DFT results

At the r2SCAN+rVV10 level, wurtzite Al0.75Sc0.25N doped with Zr (6.25% of cation sites), charge-compensated by cation vacancies (2.08% of cation sites) ((0001) film, equibiaxial strain 0%, one SQS realization, cell contents Al32Sc12Zr3N48) (remark: not checked against measurements) shows a static relative permittivity εr normal to c at constant strain of 9.64 and a clamped static relative permittivity along the c axis of 15.10.
According to r2SCAN meta-GGA, the oxygen-germanium pair (O_i–Ge_Ga) in beta-Ga2O3 (Ga site (4 × O, 1.84–1.87 Å), q = -1) (remark: such values missed their lab check, which had only other elements) has an initial-state Ga 2p core-level binding energy shift relative to the pristine crystal for an atom 2.2 Å from the defect center of -0.77 eV, an initial-state Ga 2p core-level binding energy shift relative to the pristine crystal for an atom 2.3 Å from the defect center of -0.28 eV, an initial-state Ga 2p core-level binding energy shift relative to the pristine crystal for an atom 3.0 Å from the defect center of -0.15 eV, an initial-state Ga 2p core-level binding energy shift relative to the pristine crystal for an atom 3.4 Å from the defect center of -0.18 eV, a Ga 2p binding energy shift from the defect-free crystal in the initial-state approximation, for one atom 3.7 Å from the defect centre (lower value of 2 site types at this distance) of -0.63 eV and an initial-state ΔEB(Ga 2p) w.r.t. perfect crystal (one atom at r = 3.7 Å from defect center, higher-valued of 2 site types at this r) of -0.22 eV.
At the ωB97M-V//ωB97X-D3(BJ) level, gaseous Ta(NtBu)Br (name: bromo(tert-butylimido)tantalum) (remark: not checked against measurements; spin-contaminated) shows a vertical electron detachment energy of the anion of 1.96 eV.
According to rev-vdW-DF2, SiH2OH/Mo3Si(110) (Si-terminated) has a net QTAIM charge on the adsorbate of -0.26 e, a work function change upon adsorption at one adsorbate per 1.35 nm² of -0.28 eV and a largest harmonic frequency of the adsorbed species of 3718 1/cm.
At the r2SCAN meta-GGA level, wurtzite AlN doped with 25% Nd on the cation sites (zero stress, single Al36Nd12N48 SQS, homogeneous polarization switching via the nonpolar h-BN-like phase) (remark: not checked against measurements) shows a ferroelectric switching barrier of 323.6 meV per formula unit, an energy of the polarization-reversed state with respect to the starting state, for a fixed dopant arrangement of 15.6 meV per formula unit and a half of the polarisation reversal 2P_s along the c-axis of 114.7 μC cm⁻².
According to transition-state theory on optB88-vdW//r2SCAN+rVV10, the reaction C-H* + RuO4 → C-(RuO4·H)* at a full inhibitor layer of butylphosphonic acid (bound by BuPO3H2 + OH* → PC4H10O3* + H2O; 0.7 per nm²) on methylated amorphous SiO2 (a model of SiOCH), with 2.8 Si-CH3 and 1.4 OH per nm² (1.45 nm² cell, gas at 10 Pa) (remark: not checked against measurements; one patch of a glass that a learned potential made; the slab may have a lower form; with estimated vibrations) has a log10[k(250 °C)/s⁻¹] for the adsorbed precursor state reacting of 0.9.
According to r2SCAN+rVV10, the reaction Si-O + HCl → Si-Cl + H-O of one molecule with one Si-O bond in amorphous carbon-doped silicon oxide (SiCOH) with a methyl/Si molar ratio of one third (represented by Si30C10O55H30) (site selected as typical, Si–O distance 1.62 Å, first shell of 4 O for the attacked Si and 2 Si for the leaving O, Si–O–Si = 137°) (remark: the glass is a bond-switching model) has a zero-point energy correction to the pre-reaction complex energy (relative to the free gas and the empty glass) of 0.06 eV and a ZPE correction to ΔE_rxn (relative to the separated gas molecule and glass) of 0.13 eV.
At the rev-vdW-DF2 level, Rh(acac)(cod) adsorbed on Rh(111) precovered with 10.2 Si per nm² (1.57 nm² cell, acac: acetylacetonate, cod: 1,5-cyclooctadiene) (remark: a bond is so stretched that an adsorbate may be little more than its pieces; an adsorbed state may be short-lived) shows a net QTAIM charge on the adsorbate of -2.27 e, a Δφ on adsorption of -1.09 eV and a largest harmonic frequency of the adsorbed species of 3091 1/cm.
At the PBE0-D3(BJ)//ωB97X-D3(BJ) level, the gas-phase dissociation MoOCl(OiPr) → MoO(OiPr) + Cl (remark: not checked against measurements) shows a BDE at 0 K of 4.32 eV.
According to LAK ΔSCF on r2SCAN geometries, a Hf atom (bonded to 1 H at 1.95 Å and 5 O at 2.04 to 2.17 Å; bonded to the added H; 3.0 Å into the orthorhombic Hf0.5Zr0.5O2 from the electrode's outer plane that the polarization points towards) at interstitial H (2.5 Å into the orthorhombic Hf0.5Zr0.5O2 from the electrode's outer plane that the polarization points towards) in a stack of orthorhombic Hf0.5Zr0.5O2 thin film between (111)-oriented TiN electrodes, with 5.6 additional oxygen atoms per square nanometer (remark: atoms' shifts narrowly missed their lab check; one small model of the interface; the oxide has a head-to-head domain wall; without the defect, a final state screened by an electron from the metal, up to 1 eV under the poorly screened one; a final state screened by an electron from the metal, up to 1 eV under the poorly screened one; the frozen core made Hf's shifts 21% too large in test molecules) has a Hf 4f BE shift vs. the same atom without the defect of -0.14 eV.
At the PBE0-D3(BJ)//ωB97X-D3(BJ) level, the gas-phase dissociation Y(MeCp)3 → Y(MeCp)2 + MeCp (remark: not checked against measurements) shows a BDE at 0 K of 3.87 eV.
According to DD-PBE0 + transition-state theory with r2SCAN prefactors, an O vacancy in amorphous InGaZnO4 (cooled at 3 K/ps) (168-atom sample no. 5) (remark: a learned potential made the glass; not checked against measurements) has a log10 of the defect diffusion coefficient in cm²/s for charge state +2 at 100 °C of -23.6, a log10 of the defect diffusion coefficient in cm²/s for charge state +2 at 200 °C of -18.8, a log10 of the defect diffusion coefficient in cm²/s for charge state +2 at 300 °C of -15.7 and a log10 of the defect diffusion coefficient in cm²/s for charge state +2 at 400 °C of -13.5.